Compound, Case, Method, Remark, A_iso(¹¹⁵In) [MHz], Anisotropic ¹¹⁵In hyperfine interaction constant b (A∥ = a + 2b) [MHz]
bixbyite In2O3, "nitrogen-on-oxygen substitution paired with a tin-on-indium substitution, charge +1, spin 1/2, on the In site with 6 O at a mean 2.18 Å, about C1 symmetry, nucleus: In with 5 O at 2.16 to 2.23 Å and 1 N at 2.17 Å, 2.17 Å from the atom with the most spin", DD-PBE0 on HSE06 geometries, the isotropic part lacks core polarization, -163, -0.84